Compound & Space group & Case & lab value & Theory & Result \\
\hline
ScCrTaO$_{7}$ & P$\bar{1}$, #2 & - & - & r2SCAN+rVV10 & theoretical density 5.07 g/cc; decomposition energy (negative if stable) 21 meV per atom; cohesive energy E$_{c}$ 6.40 eV atom⁻¹ \\
Ta$_{2}$O$_{2}$N & C222$_{1}$, #20 & - & - & r2SCAN & theoretical density 11.66 g/cc; decomposition energy (negative if stable) 142 meV per atom; cohesive energy E$_{c}$ 7.42 eV atom⁻¹ \\
TiMn$_{3}$Co$_{8}$Si$_{4}$ & Pm$\bar{3}$m, #221 & (110) surface & - & r2SCAN & surface energy per unit area 2.42 J/m^2 \\
CuCoO(AsO$_{4}$) & P$\bar{1}$, #2 & - & - & r2SCAN+U+rVV10 & mean atomic volume 10.5 Å³/atom \\
Fe$_{2}$RhPd & I4/mmm, #139 & (100) surface & - & r2SCAN & work function Φ 4.76 eV \\
GeSb$_{2}$S$_{7}$ & P1, #1 & - & - & r2SCAN+rVV10 & theoretical density 3.49 g/cc; decomposition energy (negative if stable) 40 meV per atom; cohesive energy E$_{c}$ 3.36 eV atom⁻¹ \\
Nb$_{4}$Fe$_{3}$Ge & Im$\bar{3}$m, #229 & - & - & r2SCAN & G 31 GPa; E 88 GPa \\
Au$_{2}$P$_{7}$ & C2/m, #12 & without spin polarization & - & r2SCAN+rVV10 & ΔH$_{f}$ -0.08 eV atom⁻¹ \\
NiPd2F6 & P21/c & - & - & r2SCAN+U & maximum atomic magnetic moment μ$_{max}$ 1.75 μ_B; saturation magnetization 0.00 T; magnetic energy difference ΔE = E$_{other}$ − E$_{FM}$ (lowest-energy other order) -69 meV per magnetic atom \\
BaYAuSe$_{3}$ & Cmcm, #63 & - & - & r2SCAN+rVV10 & mean atomic volume 26.4 Å³/atom \\
Cs$_{8}$MnGa$_{7}$O$_{16}$(OH)$_{4}$ & P1, #1 & - & - & HSE06 & calculated direct band gap 1.61 eV; calculated band gap including spin-orbit coupling 1.58 eV \\
ordered Cs$_{0.25}$Na$_{1.75}$S$_{5}$ & C2/c, #15 & - & - & HSE06 & total magnetic moment per atom 0.00 μB/atom \\
Na2Ba2Ag2Pb3Bi2Te7 & P3m1 & - & - & HSE06 with spin-orbit coupling & offset of the lowest direct bandgap above the fundamental bandgap (HSE06 hybrid functional with spin–orbit interaction) 0.19 eV; HSE06 band gap reduction due to spin-orbit coupling -0.28 eV \\
Y$_{2}$MgPdO$_{5}$ & P2$_{1}$/m, #11 & - & - & r2SCAN & theoretical density 5.79 g/cc; decomposition energy (negative if stable) 111 meV per atom; cohesive energy E$_{c}$ 5.97 eV atom⁻¹ \\
chabazite-type aluminium orthophosphate & - & - & AlPO4 (berlinite, P3121): density = 2.616 g/cm³ (X-ray cell) & r2SCAN+rVV10 & theoretical density 1.48 g/cc; decomposition energy (negative if stable) 51 meV per atom; cohesive energy E$_{c}$ 5.95 eV atom⁻¹ \\
Ti$_{3}$MnFe$_{2}$C & Fd$\bar{3}$m, #227 & - & - & r2SCAN & maximum atomic magnetic moment μ$_{max}$ 2.41 μ_B; saturation magnetization 0.53 T; Fermi-level spin polarization magnitude 20 %; magnetic energy difference ΔE = E$_{other}$ − E$_{FM}$ (lowest-energy other order) 72 meV per magnetic atom \\